DFT results

At the ωB97M-V//ωB97X-D3(BJ) level, electron-impact ion-pair formation from gas-phase GeOBr giving GeO⁺ and Br⁻ (remark: not checked against measurements) shows a reaction threshold energy from thermochemistry at 0 K of 8.24 eV.
At the B2GP-PLYP-D3(BJ)//ωB97X-D3(BJ) level, the gas-phase dissociative electron attachment e⁻ + c-C3F6O → C3F5O⁻ (SMILES FC(F)(F)[C]1OC1(F)F) + F (parent molecule: hexafluoropropylene oxide) (remark: not checked against measurements) shows a reaction threshold energy from thermochemistry at 0 K of 2.35 eV.
At the PBE0-D3(BJ)//ωB97X-D3(BJ) level, the reaction WClBr(g) + e⁻ → WCl(g) + Br⁻(g) (remark: not checked against measurements; a ground state's spin is unsure) shows a reaction threshold energy from thermochemistry at 0 K of 0.63 eV.
At the r²SCAN-D4//ωB97X-D3(BJ) level, the gas-phase ion-pair formation e⁻ + TaF5(NHMe2) → TaF5⁻ + HNMe2⁺ + e⁻ (remark: not checked against measurements) shows a reaction threshold energy from thermochemistry at 0 K of 8.38 eV.